We ran counterpoise-corrected MP2/CBS with CCSD(T) correction for pairs on the calculated (HF)₂(HCl)₂(H₂S) structure and found that its share of the interaction beyond pairs is 32.7 % and its hold on the loosest molecule is 18.4 kJ/mol.
When the calculated (HF)₂(HBr)₂ structure is calculated with counterpoise-corrected MP2/CBS with CCSD(T) correction for pairs, the share of the interaction beyond pairs is 36.1 % and the hold on the loosest molecule is 29.2 kJ/mol.